Calculated properties

hydrogen loss from EtCp on Mo(110) (EtCp_ad → cyclo[C(CHCH3)CHCHCHCH]_ad + H_ad) by harmonic transition-state theory on rev-vdW-DF2 (remark: this method missed its lab check on barriers) => 200 °C forward rate constant, log10(k/s⁻¹) 12.7, 300 °C forward rate constant, log10(k/s⁻¹) 12.7, 400 °C forward rate constant, log10(k/s⁻¹) 12.7, log10(k_rev/s⁻¹) at 300 °C, per site at unit coverages 6.2
the reaction CH3NC(CH3)(O)NCH3* → Me-amd* + O* on Ru(0001), Me-amd: N,N'-dimethylacetamidinate by harmonic transition-state theory on optB88-vdW//rev-vdW-DF2 (remark: the same calculation in rev-vdW-DF2 missed its lab check on barriers) => 200 °C forward rate constant, log10(k/s⁻¹) 9.4, 300 °C forward rate constant, log10(k/s⁻¹) 10.2, 400 °C forward rate constant, log10(k/s⁻¹) 10.7, log10(k_rev/s⁻¹) at 300 °C, per site at unit coverages -2.6
surface reaction H2O_ads → OH_ads + H_ads on single-crystal Rh(211) by harmonic transition-state theory on rev-vdW-DF2 (remark: this method missed its lab check on barriers) => 200 °C forward rate constant, log10(k/s⁻¹) 7.2, 300 °C forward rate constant, log10(k/s⁻¹) 8.0, 400 °C forward rate constant, log10(k/s⁻¹) 8.6, log10(k_rev/s⁻¹) at 300 °C, per site at unit coverages 4.1, log10 of the reactive sticking probability at 300 °C -1.3
surface reaction CH3C(CH2)(CH3)NH2_ads → CH3C(CH)(CH3)NH2_ads + H_ads on single-crystal Ir(111) by harmonic transition-state theory on rev-vdW-DF2 (remark: this method missed its lab check on barriers) => 200 °C forward rate constant, log10(k/s⁻¹) 10.0, 300 °C forward rate constant, log10(k/s⁻¹) 10.5, 400 °C forward rate constant, log10(k/s⁻¹) 10.9, log10(k_rev/s⁻¹) at 300 °C, per site at unit coverages 7.3